DFT (r2SCAN) run on Sn2Co3Hf2 (R3m, #160) finished: mean atomic volume = 16.5 Å³/atom
r2SCAN+rVV10 run on TlCs4Cl6 (R-3, #148) finished: mean atomic volume = 36.9 Å³/atom
r2SCAN+U run on NiLu2GeO6 (R-3, #148) finished: mean atomic volume = 10.8 Å³/atom
DFT (r2SCAN) run on CuCoZr6 (I4/mmm, #139) finished: mean atomic volume = 20.0 Å³/atom
r2SCAN+rVV10 run on Bi2La4SbTe (P2/m, #10) finished: mean atomic volume = 35.3 Å³/atom
DFT (r2SCAN) run on PuAgO3 (Pnma, #62) finished: mean atomic volume = 14.0 Å³/atom
r2SCAN+rVV10 run on LiCl2 (P-1) finished: mean atomic volume = 20.8 Å³/atom
DFT (r2SCAN) run on Mn6ScAs4 (P-6m2, #187) finished: mean atomic volume = 16.2 Å³/atom
r2SCAN+U run on NiCu3Rb2F12 (R-3m, #166) finished: mean atomic volume = 14.4 Å³/atom
DFT (r2SCAN) run on HfNpK2S4 (P2/m, #10) finished: mean atomic volume = 24.6 Å³/atom
r2SCAN+U run on CoTiS3O12 (Cc, #9) finished: mean atomic volume = 13.6 Å³/atom
r2SCAN+U run on UScO4 (P2_1/c, #14) finished: mean atomic volume = 13.7 Å³/atom
r2SCAN+rVV10 run on BiPtY (F-43m, #216) finished: mean atomic volume = 24.8 Å³/atom
r2SCAN+rVV10 run on TbTl2LiCl6 (P2_1/c, #14) finished: mean atomic volume = 26.2 Å³/atom
DFT (r2SCAN) run on MoWB2 (Amm2, #38) finished: mean atomic volume = 10.3 Å³/atom
DFT (r2SCAN) run on MgCa4B3N6 (Im-3m, #229) finished: mean atomic volume = 12.8 Å³/atom
DFT (r2SCAN) run on PdYSrSe3 (Cmcm, #63) finished: mean atomic volume = 24.8 Å³/atom
r2SCAN+rVV10 run on AuLuSrSe3 (P2_1/m, #11) finished: mean atomic volume = 24.8 Å³/atom
DFT (r2SCAN) run on HfCu4Si2 (P42/mnm) finished: mean atomic volume = 13.3 Å³/atom
DFT (r2SCAN) run on Rh4La2Ge3 (Cmce, #64) finished: mean atomic volume = 18.1 Å³/atom
DFT (r2SCAN) run on Ag2Ga6Al (R3) finished: mean atomic volume = 18.0 Å³/atom
DFT (r2SCAN) run on Y5As2O10Cl (C2/m, #12) finished: mean atomic volume = 14.4 Å³/atom
r2SCAN+rVV10 run on K4AsBr (I4_1/amd, #141) finished: mean atomic volume = 39.8 Å³/atom
DFT (r2SCAN) run on Ni2Pt3Au (P4/mmm) finished: mean atomic volume = 14.2 Å³/atom
r2SCAN+rVV10 run on GaIn5Cl8 (F-43m, #216) finished: mean atomic volume = 34.0 Å³/atom
DFT (r2SCAN) run on CrMnCo4 (C2/m) finished: mean atomic volume = 11.7 Å³/atom
DFT (r2SCAN) run on Ca2Ba3 (Cmcm, #63) finished: mean atomic volume = 56.4 Å³/atom
DFT (r2SCAN) run on Pt8Fe (I4/mmm, #139) finished: mean atomic volume = 15.0 Å³/atom
r2SCAN+rVV10 run on Bi2Au2EuCa (P3m1, #156) finished: mean atomic volume = 26.3 Å³/atom
DFT (r2SCAN) run on SnFe2Y6 (Immm, #71) finished: mean atomic volume = 26.5 Å³/atom
r2SCAN+U run on NpRbSbO6 (Imma, #74) finished: mean atomic volume = 16.9 Å³/atom
r2SCAN+rVV10 run on C16H14ClNO (P21) finished: mean atomic volume = 9.4 Å³/atom